Simulation summary

With DFT (r2SCAN), we obtain for Na3AgBr3I (Pm-3m) (remark: doubtful: the cell and its end members may not have kept one structure) an energy relative to the composition-weighted average of Na4Br3I and Ag4Br3I in their Pm-3m forms of 23.69 meV per atom.